Calculated properties

* Si(111) surface with all other sites capped by H, band of the Si-Si stretch of SiH3 bonded to Si (mixed with the Si-Si stretch of SiH2 bonded to two Si; motion of the slab's own bonds; one mode per cell) at the reacting site after the step Si2H6(g) → Si2H5* + H* (at two neighbouring top atoms (bare Si and bare Si)), in-plane cell area of 1.2 nm²: DFT (PBEsol) (remark: not checked against measurements; the product may have lower forms; less sure, as it couples to atoms that were held) integrated IR absorption intensity per cell, polarised along the surface normal 0.6 km/mol
* β-Si3N4(0001) with a NH2 coverage of 6.0 nm⁻² and a NH coverage of 6.0 nm⁻², etch step (*N)2SiF2 + HCl(g) → (*N)SiClF2 + *NH (HCl breaking the Si-N back bond; once the site has reacted with 1 HF; the site also has a dative bond to *NH2), surface area of 1.50 nm² per cell: r2SCAN+rVV10 (remark: a proton is already shared or passed in the adsorbed state) ΔZPE_ads (before reaction) 0.14 eV
* GeH4 on an a-HfO2 slab with a surface density of 6.7 F per nm², molecularly adsorbed at 0.84 per nm²: r2SCAN+rVV10 (remark: one small patch, and a learned potential made the glass; the surface is metastable, as it has a lower form) deformation energy of the substrate 0.02 eV, distortion energy of the adsorbate, E_dist,ads 0.01 eV, interaction energy of the deformed adsorbate and surface -0.52 eV, nonlocal dispersion contribution to the adsorption energy -0.25 eV, change in zero-point energy upon adsorption 0.04 eV, highest harmonic vibrational frequency of the adsorbate 2196 1/cm
* O-substituted monolayer MoS2 (2.9 O per nm² on S sites), recoil ejection of Mo from the surface, 0 K, 1.40 nm² cell, Mo kicked outward along the normal, 4 Mo-S and 2 Mo-O bonds to the surface, 1.66 Å below the topmost atom: r2SCAN+rVV10 on r2SCAN geometries (remark: not checked against measurements) energy required to fully detach neutral Mo without re-optimisation of any atomic positions 14.26 eV
* bare θ-TaN(0001), ending in Ta, ordered monolayer of the thiol C12H26S (R-SH → RS* + ½ H2, R = dodecyl), 5.38 molecules per nm², 2 per cell: r2SCAN+rVV10 on rev-vdW-DF2 geometries (remark: this kind of calculation missed its lab check; such changes were mostly too negative) work function change upon coating -2.67 eV
* reaction TiCpCl3* → TiCpCl2* + Cl* on Si-terminated C54-TiSi2(111) precovered with 8.8 Si per nm², in-plane cell area 1.36 nm²: harmonic transition-state theory on rev-vdW-DF2 (remark: this method missed its lab check on clean surfaces' barriers; may be too fast, as any rise to the separated fragments isn't counted) log10 of the rate constant of the forward reaction in s⁻¹ at 200 °C 8.7, log10 of the rate constant of the forward reaction in s⁻¹ at 300 °C 9.3, log10 of the rate constant of the forward reaction in s⁻¹ at 400 °C 9.7, log10 of the reactive sticking probability at 300 °C -3.2
* the reaction AlF* + H* → Al* + HF* on Al-terminated D023-ZrAl3(110): harmonic transition-state theory on rev-vdW-DF2 (remark: this method missed its lab check on barriers; a lower path, on which other bonds change too, may exist) common logarithm of the rate constant of the forward reaction in s⁻¹ per site, at 200 °C and unit coverages -8.3, common logarithm of the rate constant of the forward reaction in s⁻¹ per site, at 300 °C and unit coverages -4.5, common logarithm of the rate constant of the forward reaction in s⁻¹ per site, at 400 °C and unit coverages -1.9, log10(k_rev/s⁻¹) at 300 °C, per site at unit coverages 9.4
* substitutional H on an O site in amorphous indium hafnium oxide (In/Hf = 5/1), 3-site average, 3 In around the site: HSE06 hybrid DFT (remark: a learned potential made the glass; not checked against measurements) ΔE per H for filling the vacancy from H2(g), q = 0 (empty) → +1 (filled), E_F = E_CBM (negative = favorable) -0.29 eV, ΔE per H for filling the vacancy from H2(g), q = +2 (empty) → +1 (filled), E_F = E_CBM (negative = favorable) -0.32 eV
* reaction Ru(chd)(CO)3* → Ru(cyclo[CH2CHCHCHCHCH])(CO)3* + H* on Al-terminated RuAl(100) precovered with 6.2 CH3 per nm², 1.61 nm² cell, chd: 1,3-cyclohexadiene: rev-vdW-DF2 (remark: this method missed its lab check on clean surfaces' barriers; the barrier may be too high, as the path starts above the reactants' lowest state) E_TS − E_IS, with the adsorbed reactant as initial state 2.32 eV, energy of the activated complex relative to the reactant in the gas phase 1.64 eV
* α-cristobalite SiO2(101) with a single-silanol density of 4.9 nm⁻², reaction O-Zr(C5H5)(NMe2)2* + H2 → O-ZrH(C5H5)(NMe2)* + HNMe2 (co-reactant's ligand exchange; following O-H* + ZrCp(NMe2)3 → O-Zr(C5H5)(NMe2)2* + HNMe2; the grafted Zr is bonded to one O of the surface), in-plane supercell area of 1.63 nm²: HSE06-D3(BJ)//r2SCAN+rVV10 with a ωB97M-V cluster correction (remark: r2SCAN+rVV10 missed its lab check on barriers; includes a rearrangement after desorption) overall energy barrier including desorption (largest rise from any state to a subsequent one) 1.13 eV
* substitutional In on the As site near the In-terminated InAs(001) surface covered with HfO2, 1.1 Å into the InAs from interface 2, the lower cation-terminated (001) face of InAs against HfO2, at a site bonded to 4 In: TASK (remark: one site in one model; includes a wider rearrangement of the stack; its depth differs with its charge; the same calculation in HSE06 missed its lab check) effective correlation energy U for defect charge q = 0 0.51 eV
* the aqueous cleavage of the Ge-O bond of GeF3-OSi(OH)3 (a cluster model of a silicate of Ge) by OH⁻, 3 further explicit waters, etchant at 1 mol/L, associative path: r2SCAN-D4/SMD//B3LYP-D4 (remark: this method missed its lab check; in ωB97M-V/SMD it lies below a neighboring minimum, so is no barrier from that side) ΔG(separated reactants → TS2) at 25 °C with 2 H transfers in TS2 -84.4 kJ mol⁻¹, Gibbs energy ΔG of the 2-fold H-transfer transition state TS4 referenced to the separate reactants at 25 °C -113.1 kJ mol⁻¹, relative Gibbs energy of TS5 (H transfer, 25 °C, separated reactants = 0) -116.4 kJ mol⁻¹